DFT results

| Crystal | Symmetry | System | Theory | Remark | Result |
|---|---|---|---|---|---|
| Ba4Lu4HfO12 | P-3 | temperature: 300 | HSE | - | lattice thermal conductivity (LTC) along the highest-LTC direction, HSE06-BTE, 300 K 3.75 W/(m K); isotopically pure mean κ<sub>L</sub> at 300 K (HSE06, BTE) 3.66 W/(m K); 4ph share of the total scattering rate of heat-carrying phonons at 300 K (HSE06 phonon BTE) 7.2 %; phonon mean free path at 50% cumulative lattice thermal conductivity at 300 K (BTE, HSE06) 65.8 nm; κ<sub>lat</sub> (a axis, 300 K, HSE06 BTE) 3.75 W/(m K); lattice thermal conductivity along the b axis at 300 K from the Boltzmann transport equation with HSE06 3.75 W/(m K) |
| CaNiCo2O6 | P63/m | - | HSE | - | lattice thermal conductivity (LTC) along the highest-LTC direction, HSE06-BTE, 300 K 56.72 W/(m K) |
| LiAlSi<sub>7</sub>As<sub>2</sub> | P6<sub>3</sub>mc, No. 186 | temperature: 300 | HSE | k-mesh untested | lattice thermal conductivity (LTC) along the highest-LTC direction, HSE06-BTE, 300 K 38.28 W/(m K); isotopically pure mean κ<sub>L</sub> at 300 K (HSE06, BTE) 28.10 W/(m K); κ<sub>lat</sub> (a axis, 300 K, HSE06 BTE) 38.28 W/(m K); lattice thermal conductivity along the b axis at 300 K from the Boltzmann transport equation with HSE06 38.28 W/(m K); phonon thermal conductivity along c at 300 K from Boltzmann transport calculations with the HSE06 hybrid functional 5.34 W/(m K) |